| Crystal | Space group | Theory | ΔH<sub>f</sub> [eV/atom] |
|---|---|---|---|
| Ba3Ta2N5F2 | I4/mmm | r2SCAN | -1.9 |
| Ca<sub>2</sub>WO<sub>5</sub> | Pnma, no. 62 | r2SCAN | -2.9 |